titanium nitride (+1.5% isotropic strain within the (001) plane) was studied in optPBE-vdW, where its resistivity times mean free path, ρλ (in the basal plane) equals 6.319 10⁻¹⁶ Ω m², its resistivity times mean free path, ρλ (along c) equals 6.063 10⁻¹⁶ Ω m², its energy relative to the unstrained cell equals 8.251 meV/atom and its mean in-plane stress, positive in tension equals 8.881 GPa.
Within DFT-r2SCAN, LaAgPdIn intermetallic (space group R3m) is found to have a resistivity times mean free path, ρλ (in the basal plane) of 10.65 10⁻¹⁶ Ω m² and a resistivity times mean free path, ρλ (along c) of 21.97 10⁻¹⁶ Ω m².
tantalum (space group Im-3m) (-1.5% isotropic strain within the (111) plane) was studied in optB86b-vdW, where its resistivity times mean free path, ρλ (in the basal plane) equals 4.165 10⁻¹⁶ Ω m², its resistivity times mean free path, ρλ (along c) equals 4.032 10⁻¹⁶ Ω m², its energy relative to the unstrained cell equals 7.340 meV/atom and its mean in-plane stress, positive in tension equals -4.478 GPa.
Within DFT-r2SCAN, cupric oxide (space group P4_2/mmc) (uniaxial strain ∥ [001]: +2.4%, transverse dimensions constant) is found to have a resistivity times mean free path, ρλ (in the basal plane) of 16.50 10⁻¹⁶ Ω m², a resistivity times mean free path, ρλ (along c) of 8.124 10⁻¹⁶ Ω m², an energy relative to the unstrained cell of 7.189 meV/atom and a uniaxial stress, positive in tension of 8.784 GPa.
TiMoAl (space group P63/mmc) was studied in DFT-PBEsol, where its resistivity times mean free path, ρλ (in the basal plane) equals 11.54 10⁻¹⁶ Ω m², its resistivity times mean free path, ρλ (along c) equals 16.53 10⁻¹⁶ Ω m², its Poisson's ratio (Hill average) equals 0.333, its longitudinal speed of sound in a polycrystal equals 6.441 km/s, its transverse speed of sound in a polycrystal equals 3.226 km/s and its elastic Debye temperature equals 434.3 K.
Within DFT-PBEsol, RuIr (space group P4/nmm) (on the lattice of RuNi) is found to have a resistivity times mean free path, ρλ (in the basal plane) of 3.439 10⁻¹⁶ Ω m² and a resistivity times mean free path, ρλ (along c) of 4.646 10⁻¹⁶ Ω m².
Within DFT-r2SCAN, WIr2Cu intermetallic (space group I4/mmm) is found to have a resistivity times mean free path, ρλ (in the basal plane) of 13.72 10⁻¹⁶ Ω m² and a resistivity times mean free path, ρλ (along c) of 7.097 10⁻¹⁶ Ω m².
Within DFT-PBEsol, Nb2Zn intermetallic (space group I4/mcm) is found to have a resistivity times mean free path, ρλ (in the basal plane) of 14.76 10⁻¹⁶ Ω m², a resistivity times mean free path, ρλ (along c) of 8.266 10⁻¹⁶ Ω m², a Poisson's ratio (Hill average) of 0.284, a longitudinal speed of sound in a polycrystal of 5.886 km/s, a transverse speed of sound in a polycrystal of 3.234 km/s and an elastic Debye temperature of 423.0 K.
Within DFT-PBEsol, Sc2Zr2Cd (space group I4/mmm) is found to have a resistivity times mean free path, ρλ (in the basal plane) of 12.99 10⁻¹⁶ Ω m², a resistivity times mean free path, ρλ (along c) of 27.95 10⁻¹⁶ Ω m², a Poisson's ratio (Hill average) of 0.301, a longitudinal speed of sound in a polycrystal of 4.678 km/s, a transverse speed of sound in a polycrystal of 2.498 km/s and an elastic Debye temperature of 296.9 K.
Within WC, Ag (space group Fm-3m) (+1.6% uniaxial strain along [111], other dimensions held) is found to have a resistivity times mean free path, ρλ (in the basal plane) of 8.607 10⁻¹⁶ Ω m², a resistivity times mean free path, ρλ (along c) of 8.702 10⁻¹⁶ Ω m², an energy relative to the unstrained cell of 2.450 meV/atom and a uniaxial stress, positive in tension of 2.983 GPa.
Within DFT-PBEsol, ruthenium germanide (RuGe) (space group R-3m) (at the lattice parameters of PtGe) is found to have a resistivity times mean free path, ρλ (in the basal plane) of 7.367 10⁻¹⁶ Ω m² and a resistivity times mean free path, ρλ (along c) of 8.028 10⁻¹⁶ Ω m².
Y2SnN (space group R-3m) was studied in DFT-PBEsol, where its resistivity times mean free path, ρλ (in the basal plane) equals 16.44 10⁻¹⁶ Ω m², its Poisson's ratio (Hill average) equals 0.249, its longitudinal speed of sound in a polycrystal equals 5.315 km/s, its transverse speed of sound in a polycrystal equals 3.073 km/s and its elastic Debye temperature equals 373.1 K.
Within DFT-r2SCAN, ZrIn2Al intermetallic (space group I4/mmm) (at the lattice parameters of ZrIn2Ga) is found to have a resistivity times mean free path, ρλ (in the basal plane) of 17.74 10⁻¹⁶ Ω m² and a resistivity times mean free path, ρλ (along c) of 18.74 10⁻¹⁶ Ω m².
Ag2ScSn intermetallic (space group P4/mmm) was studied in DFT-r2SCAN, where its resistivity times mean free path, ρλ (in the basal plane) equals 14.10 10⁻¹⁶ Ω m² and its resistivity times mean free path, ρλ (along c) equals 10.61 10⁻¹⁶ Ω m².
Within DFT-r2SCAN, tetragonal diplatinum silicide (ε_[001] = +1%, uniaxial) is found to have a resistivity times mean free path, ρλ (in the basal plane) of 16.83 10⁻¹⁶ Ω m², a resistivity times mean free path, ρλ (along c) of 6.387 10⁻¹⁶ Ω m², an energy relative to the unstrained cell of 0.949 meV/atom and a uniaxial stress, positive in tension of 1.900 GPa.
cubic ReO3 (space group Pm-3m) (+1.5% uniaxial strain along [111]) was studied in DFT-PBEsol, where its resistivity times mean free path, ρλ (in the basal plane) equals 13.19 10⁻¹⁶ Ω m², its resistivity times mean free path, ρλ (along c) equals 12.77 10⁻¹⁶ Ω m², its energy relative to the unstrained cell equals 1.803 meV/atom and its uniaxial stress, positive in tension equals 2.952 GPa.